Calculated properties

Q: What does r²SCAN give for Be migration by the vacancy mechanism in wurtzite AlN (space group P63mc) (path: the lowest for long-range travel within one plane, on Al's site, paired with a vacancy of Al, charge -4) (remark: the pair may not be bound; a rival form or path lies close; not checked against measurements)?
A: The lowest principal value of the saddle's elastic dipole less the ground state's orientation average (positive if it expands the crystal) is -10.6 eV, the middle principal value of the saddle's elastic dipole less the ground state's orientation average (positive if it expands the crystal) is 5.2 eV and the highest principal value of the saddle's elastic dipole less the ground state's orientation average (positive if it expands the crystal) is 5.6 eV.

Q: What does HSE give for Mg_i migration in θ-Al2O3 (path: the lowest for long-range travel along one line, charge +2) (remark: a rival form or path lies close; not checked against measurements)?
A: The lowest principal value of the saddle's elastic dipole less the ground state's orientation average (positive if it expands the crystal) is -2.5 eV, the middle principal value of the saddle's elastic dipole less the ground state's orientation average (positive if it expands the crystal) is 2.1 eV and the highest principal value of the saddle's elastic dipole less the ground state's orientation average (positive if it expands the crystal) is 5.5 eV.

Task: estimate the r²SCAN result for B_i migration in alpha-Ti (path: the lowest for long-range travel within one plane) (remark: the same calculation in PBEsol missed its lab check).
Answer: lowest principal value of the saddle's elastic dipole less the ground state's orientation average (positive if it expands the crystal) -13.2 eV, middle principal value of the saddle's elastic dipole less the ground state's orientation average (positive if it expands the crystal) 3.0 eV and highest principal value of the saddle's elastic dipole less the ground state's orientation average (positive if it expands the crystal) 5.5 eV

Task: estimate the r²SCAN result for O_i migration in 4H-CSi (space group P63mc) (path: the lowest for long-range travel within one plane, charge 0) (remark: a rival form or path lies close; not checked against measurements).
Answer: lowest principal value of the saddle's elastic dipole less the ground state's orientation average (positive if it expands the crystal) -24.6 eV, middle principal value of the saddle's elastic dipole less the ground state's orientation average (positive if it expands the crystal) 11.6 eV and highest principal value of the saddle's elastic dipole less the ground state's orientation average (positive if it expands the crystal) 15.7 eV